Calculated properties

Within HSE06, Ge2ICl7 (R3m) is found to have a calculated E_gap of 4.16 eV.
La4Si3 (I-43d) (wavelength: 1064, thickness: 10) was studied in r2SCAN, where its reflectance (1064 nm) equals 53 %, its localised surface plasmon Q factor (−ε_1/ε_2) for 1064 nm light equals 0.00, its L* equals 73, its CIELAB a* equals -1, its b* color value (+ yellow, − blue) equals 0.00 and its C*_ab equals 1.